Relaxed structures from a DFT study of these cases:
- an S vacancy with added Cl near the interface of amorphous SiO2 on monolayer MoS2
- an S vacancy near the interface of amorphous SiO2 on monolayer MoS2

They can include metastable forms and reference structures, such as a clean host or a free molecule. Learned potentials proposed many of the starting structures, and made any amorphous part.

A periodic cell (ClH8Mo16O86S31Si41, charge -2, net moment 1 μB), relaxed in r2SCAN+rVV10:
183
Lattice="12.6898 0 0 0 10.9897 0 0 0 22.2049" pbc="T T T"
S 2.454 2.735 1.469
S 8.776 2.74 1.515
S 11.958 2.733 1.468
S 0.862 5.493 1.467
S 4.053 5.482 1.479
S 7.194 5.457 1.531
S 10.38 5.471 1.525
S 2.461 8.242 1.527
S 5.628 8.24 1.516
S 8.789 8.222 1.529
S 11.951 8.213 1.508
S 0.861 10.957 1.475
S 7.204 10.984 1.525
S 10.376 10.974 1.508
S 4.035 0.078 1.594
S 5.543 2.689 1.605
Mo 0.88 1.804 2.97
Mo 10.384 1.828 3.048
Mo 2.46 4.558 2.977
Mo 11.99 4.557 3.046
Mo 11.972 10.048 3.048
Mo 7.232 1.802 3.093
Mo 5.61 4.564 3.09
Mo 8.792 4.561 3.083
Mo 0.861 7.305 3.054
Mo 4.04 7.308 3.054
Mo 7.203 7.296 3.077
Mo 10.385 7.309 3.075
Mo 2.439 10.072 3.077
Mo 5.648 10.057 3.088
Mo 8.789 10.06 3.072
Mo 3.881 1.906 3.21
S 0.867 0.019 4.608
S 8.82 2.732 4.641
S 12.037 2.725 4.582
S 0.9 5.436 4.596
S 4.002 5.457 4.61
S 7.203 5.473 4.644
S 10.41 5.47 4.614
S 2.447 8.221 4.612
S 5.614 8.21 4.625
S 8.791 8.219 4.624
S 11.98 8.223 4.625
S 4.031 10.964 4.647
S 7.218 10.972 4.646
S 10.396 10.976 4.591
S 5.636 2.735 4.658
Cl 2.722 2.587 5.405
H 10.977 0.994 6.497
H 11.049 6.418 6.734
H 4.868 8.93 6.656
O 10.997 1.247 7.429
O 4.585 9.311 7.5
O 10.888 3.951 7.707
O 10.959 6.6 7.684
H 10.201 8.24 7.684
O 9.653 9.044 7.727
O 0.567 2.741 7.913
O 7.174 9.856 8.014
Si 11.629 2.563 8.07
Si 5.63 10.059 8.455
O 5.225 0.633 8.619
Si 10.778 5.281 8.619
Si 8.399 9.061 8.718
O 3.071 2.179 8.863
Si 1.514 2.372 9.179
O 7.938 7.569 9.171
O 9.311 5.321 9.314
Si 4.531 1.804 9.46
O 5.503 3.089 9.457
O 6.584 5.387 9.515
O 11.394 2.325 9.692
O 11.965 5.247 9.727
O 0.918 0.964 9.795
Si 7.992 6.116 9.828
O 5.543 9.409 9.941
O 8.748 9.82 10.109
O 1.286 3.535 10.317
Si 5.507 4.468 10.284
O 4.008 5.06 10.283
O 11.203 10.782 10.446
Si 12.13 1.115 10.47
O 1.643 6.121 10.45
Si 0.553 4.937 10.654
O 3.795 7.59 10.694
O 4.387 1.464 11.047
Si 3.139 6.178 11.044
Si 9.691 10.709 11.023
O 9.087 1.236 11.128
Si 4.55 8.93 11.089
O 3.417 10.057 11.37
O 8.057 6.076 11.456
O 5.844 4.337 11.878
O 12.431 1.498 12.028
O 10.518 5.999 12.007
Si 3.729 0.469 12.122
O 9.117 3.667 12.199
O 0.154 5.021 12.25
O 6.966 2.118 12.426
Si 8.59 2.142 12.37
Si 9.111 5.292 12.382
O 5.458 8.728 12.428
O 0.723 10.085 12.521
O 9.713 10.096 12.539
O 2.365 1.136 12.669
O 3.105 5.964 12.667
O 12.497 7.626 12.758
Si 0.832 0.679 12.889
Si 11.86 6.145 12.89
Si 6.047 3.281 13.072
O 4.777 0.098 13.314
Si 0.672 8.781 13.468
Si 5.778 9.836 13.57
O 7.303 10.338 13.557
O 9.067 1.343 13.722
O 4.645 2.775 13.718
O 2.188 8.225 13.704
Si 8.861 10.708 13.782
O 8.861 5.59 13.943
Si 2.772 6.746 14.043
O 6.873 3.892 14.338
O 0.459 0.886 14.441
O 11.41 5.986 14.446
O 1.616 6.021 14.946
O 4.148 6.858 14.909
O 0.039 9.289 14.889
O 5.511 9.151 14.999
Si 9.911 6.041 15.081
Si 4.057 2.847 15.232
O 2.806 3.835 15.236
O 9.389 10.096 15.164
O 9.35 7.485 15.541
Si 0.282 10.741 15.582
O 3.575 1.398 15.752
Si 6.764 3.675 15.943
Si 4.815 7.98 15.864
Si 1.822 4.828 16.031
O 5.188 3.44 16.236
O 9.935 5.001 16.315
Si 9.263 8.924 16.267
O 7.58 2.345 16.417
O 1.649 10.688 16.434
O 11.78 0.252 16.505
O 0.514 3.971 16.504
O 7.38 4.917 16.787
O 3.652 8.669 16.752
O 5.945 7.411 16.896
Si 2.671 0.831 16.968
O 7.861 9.165 17.069
O 10.536 8.96 17.24
O 2.488 5.423 17.389
Si 8.85 4.913 17.52
O 9.609 1.126 17.565
O 1.854 2.026 17.674
Si 8.357 2.095 17.834
Si 11.164 0.858 17.863
Si 0.612 3.058 17.873
Si 6.69 8.43 17.948
O 3.631 0.075 18.017
O 11.956 2.234 18.208
Si 3.853 9.463 18.157
O 8.957 3.525 18.333
O 9.164 6.161 18.462
O 5.453 9.342 18.526
O 12.685 8.549 18.692
Si 11.165 9.116 18.725
H 6.689 0.879 18.776
O 7.374 1.522 18.971
Si 2.125 5.253 18.981
O 11.265 10.72 19.028
O 0.993 4.072 19.072
O 2.731 8.871 19.148
O 7.442 7.859 19.248
O 1.492 6.606 19.565
Si 8.899 7.233 19.648
Si 1.305 8.209 19.615
O 3.501 4.855 19.717
O 10.111 8.335 19.683
H 3.554 4.839 20.678
O 8.813 6.438 21.026
O 0.904 8.774 21.055
H 1.503 8.677 21.813
H 8.858 6.92 21.864

A periodic cell (ClH8Mo16O86S31Si41, charge -2, net moment 1 μB), relaxed in r2SCAN+rVV10:
183
Lattice="12.6898 0 0 0 10.9897 0 0 0 22.2049" pbc="T T T"
S 2.494 2.729 1.445
S 5.68 2.746 1.459
S 11.995 2.747 1.455
S 8.837 2.75 1.478
S 7.231 5.47 1.512
S 10.44 5.477 1.517
S 2.49 8.222 1.519
S 5.662 8.206 1.492
S 8.838 8.216 1.514
S 12.005 8.199 1.511
S 0.893 10.966 1.458
S 4.084 10.965 1.452
S 7.251 10.974 1.478
S 10.423 10.969 1.483
S 0.983 5.431 1.579
S 3.993 5.421 1.581
Mo 0.902 1.837 2.952
Mo 4.085 1.834 2.957
Mo 7.257 1.821 3.026
Mo 10.419 1.825 3.024
Mo 2.491 10.081 3.035
Mo 5.666 10.06 3.029
Mo 8.829 10.062 3.041
Mo 12.011 10.051 3.036
Mo 5.662 4.548 3.068
Mo 12.017 4.548 3.065
Mo 8.833 4.564 3.059
Mo 0.91 7.33 3.08
Mo 4.073 7.333 3.064
Mo 7.245 7.3 3.061
Mo 10.429 7.31 3.071
Mo 2.486 4.369 3.19
S 0.924 0.048 4.572
S 4.061 0.047 4.564
S 5.643 2.713 4.59
S 8.837 2.725 4.6
S 12.045 2.717 4.585
S 0.896 5.481 4.646
S 4.082 5.486 4.631
S 7.244 5.47 4.623
S 10.43 5.471 4.613
S 5.662 8.241 4.605
S 8.827 8.232 4.607
S 12.012 8.242 4.63
S 2.494 8.259 4.613
S 7.241 10.985 4.588
S 10.427 10.978 4.571
Cl 2.539 3.015 5.373
H 10.942 0.998 6.5
H 4.895 8.962 6.618
H 11.07 6.418 6.74
O 10.962 1.246 7.434
O 4.584 9.371 7.439
O 10.867 3.947 7.714
O 10.949 6.598 7.687
H 10.187 8.241 7.693
O 9.644 9.047 7.737
O 0.541 2.723 7.922
O 7.167 9.871 8.016
Si 11.603 2.556 8.079
Si 5.618 10.075 8.439
O 5.217 0.646 8.634
Si 10.761 5.28 8.621
Si 8.387 9.069 8.723
O 3.051 2.172 8.858
Si 1.494 2.368 9.185
O 7.919 7.577 9.171
O 9.293 5.329 9.313
Si 4.512 1.816 9.468
O 5.478 3.105 9.456
O 6.566 5.397 9.519
O 11.372 2.319 9.7
O 11.944 5.241 9.733
O 0.903 0.962 9.81
Si 7.975 6.124 9.829
O 5.506 9.39 9.906
O 8.731 9.822 10.119
O 1.271 3.534 10.32
Si 5.487 4.48 10.289
O 3.99 5.075 10.29
Si 12.113 1.113 10.481
O 1.62 6.121 10.455
O 11.187 10.779 10.454
Si 0.533 4.934 10.659
O 3.756 7.602 10.708
Si 9.675 10.711 11.031
O 9.071 1.238 11.134
O 4.368 1.486 11.056
Si 3.113 6.185 11.053
Si 4.528 8.94 11.078
O 3.406 10.077 11.36
O 8.043 6.084 11.457
O 5.825 4.344 11.882
O 12.412 1.499 12.037
O 10.504 6.008 12.009
Si 3.713 0.482 12.126
O 9.102 3.674 12.199
O 0.135 5.019 12.255
O 6.951 2.126 12.429
Si 8.575 2.149 12.374
Si 9.097 5.299 12.382
O 5.451 8.746 12.407
O 0.71 10.089 12.528
O 9.701 10.101 12.548
O 2.348 1.143 12.675
O 3.08 5.965 12.675
O 12.488 7.628 12.763
Si 0.816 0.683 12.897
Si 11.846 6.148 12.893
Si 6.03 3.287 13.075
O 4.759 0.104 13.316
Si 0.659 8.785 13.475
Si 5.767 9.843 13.561
O 7.289 10.351 13.553
O 9.054 1.352 13.726
O 4.629 2.78 13.723
O 2.175 8.231 13.713
Si 8.847 10.717 13.787
O 8.846 5.597 13.943
Si 2.756 6.75 14.052
O 6.856 3.899 14.341
O 0.446 0.89 14.449
O 11.394 5.99 14.448
O 4.135 6.859 14.912
O 0.024 9.293 14.896
O 1.601 6.03 14.961
O 5.507 9.145 14.985
Si 9.895 6.047 15.081
Si 4.042 2.851 15.239
O 2.797 3.846 15.247
O 9.369 10.104 15.171
O 9.337 7.492 15.54
Si 0.263 10.746 15.589
O 3.551 1.404 15.755
Si 6.751 3.677 15.946
Si 4.807 7.985 15.86
Si 1.81 4.835 16.045
O 5.177 3.435 16.243
O 9.918 5.005 16.313
Si 9.249 8.929 16.271
O 7.574 2.351 16.417
O 1.627 10.695 16.449
O 11.757 0.258 16.506
O 0.501 3.976 16.511
O 3.646 8.685 16.742
O 7.363 4.921 16.79
O 5.931 7.416 16.897
Si 2.652 0.838 16.976
O 7.849 9.167 17.075
O 10.524 8.963 17.242
O 2.473 5.427 17.406
Si 8.835 4.919 17.52
O 9.59 1.126 17.581
O 1.839 2.033 17.686
Si 8.341 2.104 17.84
Si 11.146 0.861 17.867
Si 0.594 3.063 17.881
O 3.617 0.081 18.021
Si 6.676 8.432 17.952
O 11.938 2.237 18.21
Si 3.842 9.47 18.153
O 8.945 3.533 18.335
O 9.151 6.171 18.456
O 5.44 9.347 18.528
O 12.67 8.549 18.697
Si 11.152 9.119 18.727
H 6.683 0.879 18.79
O 7.348 1.545 18.975
Si 2.104 5.254 18.997
O 11.255 10.723 19.031
O 0.966 4.078 19.081
O 2.719 8.866 19.136
O 7.426 7.86 19.253
O 1.474 6.61 19.58
Si 8.887 7.236 19.648
Si 1.294 8.214 19.617
O 3.472 4.849 19.741
O 10.096 8.34 19.686
H 3.507 4.805 20.702
O 8.809 6.433 21.022
O 0.905 8.795 21.054
H 1.506 8.697 21.809
H 8.87 6.913 21.861

A periodic cell (ClH8Mo16O86S31Si41, charge -2, net moment 1 μB), relaxed in r2SCAN+rVV10:
183
Lattice="12.6898 0 0 0 10.9897 0 0 0 22.2049" pbc="T T T"
S 4.141 0.06 1.376
S 7.33 0.079 1.413
S 10.493 0.076 1.447
S 2.565 2.831 1.364
S 5.752 2.819 1.37
S 8.932 2.83 1.423
S 0.948 5.587 1.396
S 4.136 5.574 1.367
S 7.325 5.565 1.43
S 2.544 8.337 1.435
S 5.742 8.315 1.4
S 8.914 8.325 1.438
S 12.056 8.324 1.445
S 0.964 0.173 1.511
S 12.156 2.785 1.514
S 10.511 5.561 1.454
Mo 4.14 1.901 2.875
Mo 2.533 4.648 2.885
Mo 5.714 4.643 2.944
Mo 4.145 7.399 2.945
Mo 5.73 10.151 2.948
Mo 7.323 1.917 2.959
Mo 10.47 1.896 3.005
Mo 8.909 4.651 2.992
Mo 12.097 4.661 3.006
Mo 0.964 7.404 2.981
Mo 7.318 7.403 2.973
Mo 10.491 7.402 3.002
Mo 8.893 10.148 2.991
Mo 12.053 10.135 3.009
Mo 2.567 10.167 2.985
Mo 1.144 2.008 3.107
S 4.145 0.115 4.502
S 7.292 0.088 4.521
S 10.477 0.066 4.542
S 5.679 2.817 4.491
S 4.109 5.53 4.484
S 1.006 5.553 4.536
S 7.289 5.561 4.518
S 2.57 8.316 4.52
S 5.716 8.316 4.506
S 8.884 8.312 4.544
S 0.981 0.072 4.564
S 8.882 2.825 4.551
S 12.08 2.825 4.567
S 10.497 5.568 4.553
S 12.082 8.303 4.568
Cl 2.374 2.682 5.265
H 10.964 0.982 6.486
H 4.947 9.021 6.537
H 11.001 6.367 6.738
O 10.989 1.217 7.425
O 4.613 9.396 7.365
O 10.844 3.909 7.73
O 10.927 6.555 7.69
H 10.179 8.209 7.722
O 9.64 9.017 7.772
O 0.536 2.72 7.954
O 7.174 9.865 8.05
Si 11.599 2.527 8.093
Si 5.611 10.056 8.428
Si 10.736 5.244 8.633
O 5.207 0.621 8.667
Si 8.38 9.04 8.754
O 3.042 2.151 8.897
Si 1.482 2.34 9.214
O 7.896 7.546 9.179
O 9.266 5.296 9.323
Si 4.503 1.786 9.505
O 5.468 3.076 9.495
O 6.536 5.373 9.545
O 11.355 2.276 9.71
O 11.919 5.202 9.747
O 0.89 0.928 9.822
Si 7.951 6.096 9.841
O 5.449 9.318 9.862
O 8.724 9.768 10.164
Si 5.469 4.452 10.326
O 3.967 5.038 10.326
O 1.248 3.496 10.358
Si 12.1 1.075 10.496
O 1.593 6.081 10.473
O 11.176 10.74 10.475
Si 0.505 4.896 10.679
O 3.713 7.566 10.741
O 4.363 1.453 11.093
Si 3.081 6.145 11.084
Si 4.501 8.904 11.069
Si 9.67 10.67 11.065
O 9.059 1.196 11.16
O 3.393 10.05 11.366
O 8.023 6.055 11.468
O 5.809 4.316 11.919
O 10.482 5.983 12.02
O 12.4 1.461 12.053
Si 3.7 0.443 12.152
O 9.086 3.641 12.207
O 0.107 4.987 12.274
O 6.934 2.094 12.445
Si 8.56 2.116 12.393
Si 9.078 5.267 12.389
O 5.454 8.722 12.379
O 0.7 10.054 12.554
O 9.711 10.074 12.588
O 2.335 1.107 12.697
O 3.041 5.923 12.705
O 12.471 7.599 12.784
Si 0.802 0.649 12.919
Si 11.823 6.122 12.908
Si 6.014 3.249 13.105
O 4.735 0.047 13.347
Si 0.642 8.753 13.504
O 7.279 10.332 13.529
Si 5.767 9.797 13.552
O 2.154 8.193 13.748
O 9.037 1.326 13.751
O 4.612 2.741 13.755
Si 8.831 10.691 13.811
O 8.82 5.564 13.949
Si 2.732 6.71 14.084
O 6.847 3.845 14.373
O 0.432 0.859 14.47
O 11.37 5.964 14.46
O 4.121 6.816 14.93
O 0.004 9.267 14.921
O 1.583 5.995 15.004
O 5.556 9.061 14.966
Si 9.869 6.014 15.087
O 9.308 10.073 15.209
Si 4.027 2.81 15.273
O 2.798 3.827 15.3
O 9.306 7.457 15.547
Si 0.234 10.722 15.615
O 3.516 1.365 15.777
Si 4.814 7.943 15.861
Si 6.743 3.626 15.978
Si 1.798 4.806 16.093
O 5.173 3.37 16.279
O 9.895 4.961 16.309
Si 9.22 8.884 16.297
O 11.714 0.24 16.514
O 7.581 2.316 16.463
O 1.584 10.676 16.497
O 0.493 3.937 16.556
O 3.662 8.695 16.71
O 7.343 4.884 16.812
O 5.908 7.366 16.926
Si 2.631 0.807 17.012
O 7.837 9.1 17.138
O 10.509 8.924 17.247
Si 8.823 4.899 17.524
O 2.443 5.412 17.457
O 9.575 1.095 17.66
O 1.842 2.009 17.735
Si 11.136 0.818 17.903
Si 8.339 2.093 17.896
Si 0.588 3.027 17.928
O 3.602 0.044 18.046
Si 6.651 8.368 17.996
Si 3.832 9.432 18.15
O 11.939 2.187 18.252
O 8.946 3.53 18.367
O 9.137 6.183 18.416
O 5.419 9.295 18.558
O 12.647 8.47 18.689
Si 11.136 9.059 18.734
H 6.711 0.864 18.894
O 7.334 1.579 19.041
O 11.26 10.66 19.045
O 0.95 4.045 19.128
Si 2.082 5.227 19.051
O 2.704 8.791 19.097
O 7.378 7.782 19.312
Si 1.275 8.18 19.616
O 1.45 6.574 19.655
Si 8.864 7.188 19.664
O 10.075 8.286 19.692
O 3.457 4.826 19.786
H 3.511 4.839 20.748
O 8.89 6.405 21.046
O 0.902 8.852 21.018
H 8.126 6.168 21.589
H 1.515 8.792 21.768

A periodic cell (ClH8Mo16O86S31Si41, charge -1), relaxed in r2SCAN+rVV10:
183
Lattice="12.6898 0 0 0 10.9897 0 0 0 22.2049" pbc="T T T"
S 0.78 -0.001 1.435
S 11.859 2.801 1.415
S 10.302 0.026 1.471
S 3.959 0.102 1.543
S 7.124 0.054 1.5
S 2.402 2.811 1.535
S 5.512 2.783 1.549
S 8.709 2.795 1.475
S 0.845 5.517 1.536
S 7.124 5.537 1.503
S 10.321 5.535 1.494
S 11.901 8.245 1.503
S 2.389 8.284 1.54
S 5.548 8.31 1.514
S 8.727 8.291 1.497
S 3.927 5.515 1.557
Mo 0.751 1.857 2.891
Mo 10.308 1.876 3.012
Mo 8.73 4.618 3.043
Mo 11.901 4.6 3.03
Mo 8.717 10.117 3.043
Mo 11.896 10.1 3.024
Mo 3.937 1.92 3.148
Mo 7.158 1.882 3.059
Mo 5.558 4.63 3.084
Mo 0.801 7.36 3.082
Mo 3.976 7.384 3.076
Mo 7.149 7.376 3.053
Mo 10.309 7.364 3.053
Mo 2.359 10.139 3.056
Mo 5.554 10.147 3.076
Mo 2.388 4.573 3.156
S 11.951 2.767 4.543
S 3.945 0.047 4.636
S 10.313 0.041 4.562
S 0.781 0.112 4.57
S 7.153 0.057 4.622
S 5.607 2.803 4.638
S 8.76 2.791 4.604
S 0.759 5.525 4.646
S 7.162 5.545 4.615
S 10.322 5.519 4.591
S 3.992 5.573 4.645
S 2.377 8.309 4.625
S 5.574 8.298 4.606
S 8.729 8.289 4.61
S 11.893 8.289 4.616
Cl 2.673 2.949 5.079
H 4.959 8.927 6.675
H 11.527 6.555 6.931
O 11.055 1.379 7.137
H 10.921 0.471 7.427
O 4.642 9.491 7.393
O 10.986 3.949 7.677
O 11.02 6.621 7.75
H 10.268 8.339 7.708
O 9.751 9.159 7.798
O 0.635 2.688 7.913
Si 11.69 2.541 8.04
O 7.23 9.861 8.031
Si 5.682 10.077 8.465
Si 10.84 5.255 8.623
O 5.307 0.64 8.725
Si 8.453 9.077 8.752
O 3.115 2.132 8.873
O 8.046 7.552 9.113
Si 1.558 2.32 9.204
O 9.356 5.288 9.269
Si 4.578 1.825 9.518
O 5.525 3.123 9.457
O 6.632 5.405 9.5
O 11.413 2.239 9.636
O 0.944 0.907 9.791
O 12.001 5.155 9.75
Si 8.056 6.106 9.8
O 5.554 9.3 9.881
O 8.752 9.8 10.17
O 1.318 3.469 10.347
Si 5.553 4.501 10.291
O 4.065 5.116 10.278
O 1.663 6.063 10.447
O 11.215 10.74 10.437
Si 12.158 1.066 10.471
Si 0.588 4.877 10.688
O 3.717 7.635 10.727
O 4.417 1.546 11.11
Si 3.149 6.183 11.058
Si 4.554 8.94 11.073
Si 9.717 10.689 11.07
O 9.134 1.223 11.15
O 3.482 10.13 11.314
O 8.126 6.077 11.423
O 5.888 4.355 11.882
O 12.449 1.469 12.018
O 10.573 5.982 11.998
Si 3.763 0.503 12.147
O 9.156 3.661 12.192
O 0.192 4.982 12.278
O 6.994 2.125 12.413
Si 8.619 2.141 12.383
Si 9.16 5.286 12.37
O 5.47 8.741 12.403
O 0.762 10.07 12.521
O 9.759 10.095 12.587
O 2.38 1.138 12.686
O 3.122 5.944 12.674
O 12.556 7.602 12.748
Si 0.852 0.663 12.899
Si 11.904 6.129 12.899
Si 6.078 3.286 13.071
O 4.79 0.09 13.339
Si 0.712 8.764 13.471
O 7.322 10.336 13.536
Si 5.799 9.825 13.567
O 9.078 1.345 13.741
O 4.675 2.78 13.717
O 2.229 8.216 13.712
Si 8.871 10.711 13.811
O 8.892 5.595 13.924
Si 2.797 6.73 14.052
O 6.911 3.881 14.339
O 0.454 0.87 14.441
O 11.434 5.998 14.449
O 4.175 6.831 14.913
O 0.066 9.27 14.886
O 1.633 6.011 14.95
O 5.557 9.112 14.987
Si 9.93 6.048 15.073
Si 4.087 2.843 15.235
O 2.838 3.834 15.245
O 9.362 10.102 15.206
O 9.351 7.485 15.531
Si 0.296 10.722 15.585
O 3.601 1.393 15.748
Si 6.797 3.664 15.944
Si 4.842 7.958 15.861
Si 1.841 4.817 16.035
O 5.223 3.427 16.239
O 9.958 5.003 16.303
Si 9.258 8.908 16.288
O 7.621 2.341 16.423
O 1.671 10.685 16.427
O 11.793 0.216 16.516
O 0.537 3.951 16.506
O 3.678 8.664 16.735
O 7.406 4.911 16.788
O 5.953 7.383 16.91
Si 2.698 0.822 16.963
O 7.87 9.128 17.119
O 10.536 8.933 17.253
O 2.496 5.422 17.396
Si 8.88 4.914 17.51
O 9.632 1.112 17.595
O 1.887 2.015 17.68
Si 8.391 2.1 17.844
Si 11.187 0.828 17.875
Si 0.636 3.036 17.874
O 3.654 0.058 18.012
Si 6.687 8.391 17.976
Si 3.863 9.445 18.149
O 11.989 2.199 18.215
O 8.998 3.532 18.334
O 9.184 6.169 18.449
O 5.452 9.303 18.553
O 12.685 8.503 18.687
Si 11.17 9.083 18.732
H 6.718 0.905 18.792
O 7.394 1.557 18.987
Si 2.135 5.235 18.983
O 11.281 10.686 19.041
O 1.005 4.054 19.076
O 2.729 8.852 19.129
O 7.422 7.802 19.287
O 1.511 6.584 19.593
Si 1.31 8.187 19.603
O 3.512 4.831 19.721
Si 8.904 7.214 19.657
O 10.123 8.299 19.702
H 3.529 4.764 20.681
O 0.905 8.771 21.04
O 8.88 6.506 21.091
H 8.077 6.125 21.461
H 1.519 8.692 21.785

A periodic cell (ClH8Mo16O86S31Si41, charge -1), relaxed in r2SCAN+rVV10:
183
Lattice="12.6898 0 0 0 10.9897 0 0 0 22.2049" pbc="T T T"
S 4.014 0.056 1.34
S 5.663 2.866 1.326
S 7.202 0.094 1.391
S 10.376 0.11 1.433
S 8.806 2.862 1.406
S 7.195 5.593 1.421
S 5.594 8.31 1.41
S 8.79 8.351 1.426
S 0.834 0.153 1.472
S 11.982 2.849 1.476
S 2.4 2.867 1.466
S 0.87 5.589 1.485
S 3.965 5.564 1.451
S 10.391 5.604 1.452
S 2.426 8.339 1.463
S 11.943 8.365 1.461
Mo 4.082 1.924 2.791
Mo 7.197 1.944 2.934
Mo 5.607 4.651 2.947
Mo 5.596 10.171 2.93
Mo 10.348 1.941 2.993
Mo 8.781 4.682 2.98
Mo 11.949 4.693 3.021
Mo 0.835 7.449 3.016
Mo 4.008 7.412 2.99
Mo 7.2 7.426 2.968
Mo 10.359 7.441 3.001
Mo 2.443 10.197 2.976
Mo 8.772 10.178 2.969
Mo 11.941 10.197 3.017
Mo 0.856 1.967 3.074
Mo 2.41 4.646 3.075
S 7.165 0.113 4.494
S 10.326 0.105 4.54
S 4.024 0.191 4.46
S 5.554 2.82 4.476
S 8.744 2.851 4.535
S 7.174 5.585 4.516
S 2.444 8.37 4.548
S 5.605 8.35 4.504
S 8.758 8.355 4.54
S 0.863 0.095 4.572
S 11.9 2.865 4.561
S 0.822 5.638 4.584
S 4.05 5.583 4.553
S 10.347 5.608 4.557
S 11.934 8.363 4.571
Cl 2.153 3.008 4.972
H 4.971 9.093 6.538
H 11.065 6.375 6.805
O 11.384 1.233 7.14
H 10.592 0.697 7.232
O 4.67 9.686 7.24
O 10.936 3.863 7.704
O 11.007 6.526 7.76
H 10.309 8.365 7.769
O 9.724 9.139 7.803
O 0.667 2.726 7.973
Si 11.735 2.501 8.058
O 7.225 9.834 8.059
Si 5.665 10.072 8.437
Si 10.802 5.176 8.653
O 5.343 0.615 8.85
Si 8.443 9.04 8.778
O 3.125 2.097 8.939
O 8.059 7.509 9.131
Si 1.566 2.294 9.259
O 9.317 5.206 9.308
O 5.512 3.126 9.501
O 6.599 5.406 9.54
Si 4.588 1.814 9.593
O 11.394 2.182 9.637
O 5.421 9.141 9.739
O 0.938 0.871 9.8
O 11.963 5.084 9.78
Si 8.041 6.069 9.829
O 8.733 9.757 10.202
Si 5.527 4.501 10.339
O 4.045 5.128 10.32
O 1.305 3.421 10.42
Si 12.145 1.009 10.47
O 1.617 6.015 10.478
O 11.198 10.688 10.452
Si 0.551 4.824 10.727
O 3.601 7.637 10.833
Si 4.512 8.922 11.032
Si 3.092 6.155 11.11
Si 9.704 10.653 11.092
O 9.117 1.188 11.169
O 4.427 1.579 11.192
O 3.504 10.164 11.274
O 8.109 6.052 11.452
O 5.86 4.344 11.929
O 12.432 1.415 12.02
O 10.555 5.975 12.024
Si 3.759 0.494 12.179
O 9.157 3.636 12.204
O 0.153 4.939 12.316
O 5.507 8.767 12.311
O 6.988 2.116 12.437
Si 8.613 2.119 12.399
Si 9.149 5.261 12.391
O 0.771 10.03 12.545
O 9.758 10.069 12.611
O 2.365 1.111 12.706
O 3.062 5.883 12.72
O 12.556 7.568 12.778
Si 0.838 0.627 12.911
Si 11.885 6.105 12.929
Si 6.062 3.263 13.107
O 4.761 0.037 13.376
Si 0.708 8.733 13.504
Si 5.807 9.791 13.534
O 7.315 10.341 13.524
O 9.078 1.327 13.757
O 4.665 2.749 13.764
O 2.221 8.18 13.758
Si 8.864 10.694 13.825
O 8.876 5.558 13.946
Si 2.769 6.685 14.096
O 6.897 3.85 14.378
O 0.437 0.842 14.453
O 11.414 5.98 14.477
O 4.159 6.773 14.939
O 5.603 9.005 14.92
O 0.052 9.248 14.911
O 1.606 5.987 15.011
Si 9.909 6.018 15.095
O 9.334 10.077 15.222
Si 4.074 2.819 15.281
O 2.836 3.825 15.303
O 9.323 7.455 15.55
Si 0.273 10.705 15.604
O 3.571 1.372 15.784
Si 4.855 7.917 15.846
Si 6.787 3.629 15.982
Si 1.826 4.795 16.094
O 5.216 3.386 16.286
O 9.943 4.968 16.32
Si 9.236 8.881 16.3
O 11.761 0.207 16.521
O 7.617 2.309 16.46
O 1.636 10.673 16.466
O 0.526 3.92 16.555
O 3.708 8.69 16.686
O 7.393 4.878 16.825
O 5.943 7.35 16.921
Si 2.673 0.8 17.003
O 7.853 9.102 17.137
O 10.519 8.91 17.258
Si 8.873 4.883 17.534
O 2.467 5.404 17.46
O 9.613 1.073 17.648
O 1.877 1.993 17.735
Si 11.174 0.797 17.899
Si 8.381 2.074 17.887
Si 0.62 3.008 17.924
O 3.632 0.027 18.043
Si 6.675 8.356 17.991
Si 3.86 9.414 18.133
O 11.973 2.166 18.252
O 8.998 3.506 18.365
O 9.185 6.146 18.458
O 5.439 9.268 18.564
O 12.669 8.447 18.672
Si 11.162 9.047 18.734
H 6.711 0.888 18.852
O 7.379 1.552 19.034
Si 2.105 5.212 19.047
O 0.979 4.026 19.129
O 2.724 8.768 19.074
O 11.294 10.645 19.052
O 7.412 7.767 19.3
Si 1.297 8.161 19.594
O 1.473 6.556 19.666
Si 8.898 7.187 19.667
O 10.114 8.275 19.711
O 3.48 4.813 19.79
H 3.517 4.83 20.751
O 0.915 8.835 20.999
O 8.886 6.471 21.096
H 8.084 6.098 21.48
H 1.54 8.776 21.737
